Calculated properties

At the r2SCAN meta-GGA level, NbCrP(001) (Pnma, no. 62) (3.7-Å-thick slab) (remark: doubtful: differences from other cells or methods may come from unequal k-meshes, smearings or other settings) shows a spin polarisation of the electronic states near the Fermi level of -16.06 %.